DFT results

Within r2SCAN, the lutetium vanadium oxide LuVO₄ (No. 63) is found to have a net magnetic moment μ of 0.00 μB per atom. the cobalt hafnium zirconium oxide CoHf₇Zr₈O₃₂ (No. 121) was studied in r2SCAN (remark: the magnetic order is undecided), where its net magnetic moment μ equals 0.10 μB per atom. tetragonal SrHfO3 (I4/mcm) was studied in HSE06, where its net magnetic moment μ equals 0.00 μB per atom. Within r²SCAN+rVV10, HoHCl₂ (No. 194) (remark: 4f moments left out) is found to have a net magnetic moment μ of 0.00 μB per atom. Within PBE0, the calcium titanium oxide Ca₆TiO₈ (No. 225) is found to have a net magnetic moment μ of 0.00 μB per atom. the iridium germanide IrGe (No. 62) was studied in PBEsol, where its net magnetic moment μ equals 0.00 μB per atom. Within r²SCAN+rVV10, the sodium copper aluminum phosphide Na₂CuAlP₂ (No. 72) is found to have a net magnetic moment μ of 0.00 μB per atom. Within r²SCAN+rVV10, AuBi (P63/mmc) is found to have a net magnetic moment μ of 0.00 μB per atom. Within r2SCAN, Zr2CuAl5 (Pbam) is found to have a net magnetic moment μ of 0.00 μB per atom. the indium bismuth arsenide In₂BiAs (No. 115) was studied in r²SCAN+rVV10, where its net magnetic moment μ equals 0.00 μB per atom. Within r2SCAN, the Tc-Co-Ga compound TcCo₅Ga₄ (No. 123) is found to have a net magnetic moment μ of 0.45 μB per atom. Within HSEsol, the lanthanum tungsten oxide La₆WO₁₂ (No. 148) is found to have a net magnetic moment μ of 0.00 μB per atom. Within r2SCAN, K₂N₂O₅ (No. 46) is found to have a net magnetic moment μ of 0.00 μB per atom. Within r2SCAN, the barium nickel germanide BaNi₂Ge (No. 59) is found to have a net magnetic moment μ of 0.00 μB per atom. CsMgAlF6 (Imma) was studied in r²SCAN+rVV10, where its net magnetic moment μ equals 0.00 μB per atom. Be₇CdAg₁₆Ge₈S₃₂ (No. 82) was studied in r²SCANh, where its net magnetic moment μ equals 0.00 μB per atom.